LAK on r2SCAN geometries predicts that an O atom (neighbours Ga at 1.86 Å (which has 5 O), In at 2.09 Å (5 O), In at 2.12 Å (5 O); 3.39 Å from the defect) at an O vacancy holding one H (charge -1; as H on metal; the missing O was bonded to 3 In and 1 Zn; nearest metals Zn at 1.6 Å, In at 2.0 Å, In at 2.3 Å, In at 2.5 Å and Ga at 3.6 Å) in amorphous InGaZnO₄ (remark: such values missed their lab check; a learned potential made the glass; metals trap two of the electrons, and in HSE06 such forms are almost never as stable as charge +1; the sign means little, as η is near 1) has a quadrupole coupling C_Q of ¹⁷O of -3.61 MHz and a field-gradient asymmetry η of 0.96.